crystal; symmetry; system; theory; superconducting temperature with 0.05 electrons per atom in r2SCAN [K]; superconducting temperature by anisotropic theory with 0.05 electrons per atom in r2SCAN [K]; electron-phonon coupling λ with 0.05 electrons per atom in r2SCAN; logarithmic mean energy of the phonons that couple with 0.05 electrons per atom in r2SCAN [meV]
SbSiTe3; #148; carriers: electrons, per-atom: 0.05; DFT-r2SCAN; 9.9; 10.1; 1.60; 6.1